Computed values

InGaZnO4 quenched into the amorphous state at 270 K ps⁻¹, O atom (neighbours Zn at 1.86 Å (which has 3 O), Ga at 1.92 Å (4 O), Zn at 2.14 Å (5 O), In at 2.27 Å (5 O); 3.47 Å from the defect) at an O vacancy (charge +2; the missing O was bonded to 1 In and 2 Zn; nearest metals Zn at 2.6 Å, Zn at 2.7 Å, In at 3.1 Å, Zn at 3.5 Å and Ga at 3.6 Å), spectral broadening 1 eV, measured ZnO peak used as the energy calibration standard
functional: r2SCAN with half a core hole
remark: such values missed their lab check; a learned potential made the glass; includes a lasting rearrangement of the glass
O K-edge onset energy (σ = 0.25 Mb): 532.06 eV
center of mass of the O K-edge XAS spectrum between 528 and 548 eV: 538.70 eV
photon energy of the 1st of 5 absorption maxima at the oxygen K edge: 533.7 eV
energy of the 2nd of 5 peaks in the O K-edge XANES: 535.0 eV
oxygen K-edge NEXAFS peak position (3rd peak out of 5): 537.0 eV
energy position of peak 4 of 5 in the O K-edge X-ray absorption near-edge structure: 539.7 eV

Ge(110) slab with H atoms on the remaining surface sites, band of the Ge-H stretch of GeH bonded to three Ge (one mode per cell) beside the reacting site before the step PH3(g) → PH2* + H* (at two bonded surface atoms (bare Ge and bare Ge)), A_cell = 1.4 nm²
functional: rev-vdW-DF2
average length of the bonds undergoing the stretching vibration: 1.566 angstrom

h-BN in P63/mmc, interstitial H, net spin 1 μB at charge 0 and 0 μB at charge -1
functional: HISS
remark: one charge is never the lowest (negative U); such values missed their lab check
lattice relaxation energy in charge state 0, starting from the relaxed structure of charge state -1: 0.99 eV
dimensionless Huang–Rhys coupling constant S for the defect relaxing in charge state 0 from its charge -1 geometry: 17
effective vibrational energy ħΩ of the charge 0 state along the 0/-1 configuration coordinate: 53 meV
lattice relaxation energy in charge state -1, starting from the relaxed structure of charge state 0: 1.38 eV
dimensionless Huang–Rhys coupling constant S for the defect relaxing in charge state -1 from its charge 0 geometry: 19
effective vibrational energy ħΩ of the charge -1 state along the 0/-1 configuration coordinate: 70 meV

rhombohedral perovskite lanthanum aluminate, H-vacancy pair (H_i–Va_Al), charge -2, atom: O with 1 H at 0.98 Å, 1 Al at 1.93 Å and 4 La at 2.48 to 2.88 Å, 1.0 Å from the defect
functional: r²SCAN
O Bader charge q (ground state): -1.49 e
Δq_Bader(O) relative to the pristine bulk: 0.06 e

amorphous InGaZnO_x (In/Ga/Zn molar ratio 2/1/3), In atom (bonded to 5 O; 3.96 Å from the defect) at interstitial H (charge -1; as H on metal; nearest metals Zn at 1.7 Å, In at 1.8 Å, Zn at 2.7 Å, Zn at 2.8 Å and Zn at 3.0 Å)
functional: r²SCAN
remark: not checked against measurements; a learned potential made the glass; usually not the lowest form at this charge; includes a lasting rearrangement of the glass; without the cell's charged background, about 0.2 eV higher per unit of positive charge; with the core hole its sign may differ
initial-state In 1s core-level binding energy shift relative to the In average in the defect-free film: -0.25 eV
ΔEB(In 1s, initial state) with respect to the same site in the defect-free cell: -0.07 eV

otherwise H-covered 3C-SiC(001)-2×1, reaction C2H5* → H* + C2H4(g) (β-hydride elimination; the group's β H atom goes to the Si atom that bore the alkyl) at the two atoms of one dimer (Si-C2H5 and Si-H), 1.52 nm² cell
functional: transition-state theory on HSE06-D3(BJ)//r2SCAN+rVV10
remark: not checked against measurements; a lower path may exist; other bonds change too
log10[k(1100 °C)/s⁻¹]: 0.0
log10[k(1350 °C)/s⁻¹]: 2.0
log10[k(1600 °C)/s⁻¹]: 3.5

I-covered Nb(110) at a coverage of 6.5 I atoms/nm², starting from the clean surface, A = 0.92 nm² per surface cell
functional: rev-vdW-DF2//r2SCAN+rVV10
remark: r2SCAN+rVV10 missed its lab check on level shifts
electronic work function: 3.96 eV
Δφ vs. the unmodified surface: -0.75 eV

Ge-Sn bond oxidation in an aqueous medium with H2O2 as the oxidizing agent (GeSn represented by a GeH2(OH)-SnH3 cluster), extra explicit H2O: 3, etchant: 1 mol/L, reaction type: multistep oxidation
functional: ωB97M-V/C-PCM//B3LYP-D4
remark: this method missed its lab check; the change with temperature is unreliable
log10 of the Eyring rate constant per bond (s⁻¹) at 80 °C and 1 M etchant: -7.6

magnesium oxide in No. 225, Au-on-Mg substitution, charge +2, spin 1/2, about D4h symmetry, nucleus: Mg with 6 O at 2.05 to 2.18 Å, 3.04 Å from the atom with the most spin, mean of 8 alike
functional: HSE
²⁵Mg nuclear quadrupole coupling constant: 2.66 MHz
asymmetry parameter of the electric-field-gradient (EFG) tensor: 0.84
integrated spin magnetization in the atom's Voronoi volume: -0.002 electrons

gas-phase dissociative electron attachment e⁻ + Nb(NtBu)Cl → Nb(NtBu)⁻ + Cl
functional: CCSD(T)//ωB97X-D3(BJ)
remark: not checked against measurements; some of this molecule's thresholds have a large triples correction; spin-contaminated
thermodynamic threshold (T = 0 K): 3.69 eV

hafnium disilicide in No. 63, cleavage fracture on (100) planes, C49-type (c < a < b setting), cleavage splitting one atomic layer between both surfaces, terminations of 1 Hf + 1 Si and 1 Hf + 3 Si per surface cell
functional: RPBE on rescaled r2SCAN geometries
remark: not checked against measurements; may be of another magnetic state; this cut was chosen for its relaxed work, and a flat one may break fewer bonds
unrelaxed work of separation (both surfaces combined): 3.78 J/m^2
peak cohesive stress in unrelaxed cleavage, approximated by the stress at r2SCAN's peak-stress opening: 23.8 GPa

bare Ta(110) surface, ordered monolayer of the amine C6H7N (R-NH2 → RNH2*, R = phenyl), molecules packed at 4.35 per nm², 2 to a cell
functional: r2SCAN+rVV10 on rev-vdW-DF2 geometries
remark: not checked against measurements
WF of the uncoated surface: 5.01 eV

OH-terminated α-cristobalite SiO2(101) with 4.9 OH nm⁻² as single silanols, reaction O-W(NtBu)2(NMe2)* + N2H4 → O-W(NtBu)2(NHNH2)* + HNMe2 (co-reactant's ligand exchange; following O-H* + W(NtBu)2(NMe2)2 → O-W(NtBu)2(NMe2)* + HNMe2; the grafted W is bonded to one O of the surface), lateral cell size 1.63 nm²
functional: transition-state theory on r2SCAN+rVV10
remark: this method missed its lab check on barriers; a higher saddle may lie on the way; a lower path may exist
log10 of the barrier-crossing rate in s⁻¹ per vacant site from the gas phase at 100 °C and 1 Torr: -2.4
log10 of the barrier-crossing rate in s⁻¹ per vacant site from the gas phase at 200 °C and 1 Torr: -1.6
log10 of the barrier-crossing rate in s⁻¹ per vacant site from the gas phase at 300 °C and 1 Torr: -1.1
log10 of the barrier-crossing rate in s⁻¹ per vacant site from the gas phase at 400 °C and 1 Torr: -0.7
base-10 log of the elementary-step rate constant, in s⁻¹, from the adsorbed initial state at 100 °C: -0.5
base-10 log of the elementary-step rate constant, in s⁻¹, from the adsorbed initial state at 200 °C: 2.4

O diffusion along the coincidence interface of Ir(111) with Ti-terminated TiN(111), matched at 16:13 surface cells, rotated by 13.9°, TiN strained by 0.8% and 0.8%
functional: GGA-PBEsol
remark: the same calculation in r2SCAN missed its lab check; an idealized interface; metastable, as the host can rebuild around the defect
activation energy Q for diffusion parallel to [-101], incl. any defect formation: 1.47 eV
activation energy Q for diffusion parallel to [1-21], incl. any defect formation: 1.47 eV
activation energy in the easiest direction minus the bulk value: -1.18 eV
difference between grain-boundary and bulk activation energies plus segregation energy (lowest-barrier direction): -4.47 eV

zinc-blende aluminum arsenide in No. 216, vacancy-Ge pair (Va_Al–Ge_Al), at the lowest point of the migration energy curve
functional: r²SCAN
remark: not checked against measurements
relaxation volume for q = -2, EF at the VBM: -10.9 Å³
relaxation volume ΔV_rel of the -2 charge state, Fermi energy at the conduction band edge: -4.6 Å³

solid Ni(C11H17O2)2 (C11H17O2 has SMILES C=CCCCCC(C(C)=O)=C(C)[O-]), molecular crystal, space group P2/c, Z = 2 in the primitive cell
functional: r2SCAN+rVV10//rev-vdW-DF2
remark: the same calculation in rev-vdW-DF2 missed its lab check on differences between like compounds
vibrationless sublimation energy Δ_subE at 0 K: 206.2 kJ/mol
approximate solid-to-gas enthalpy change at 298 K (static energy change − 2RT): 201.3 kJ/mol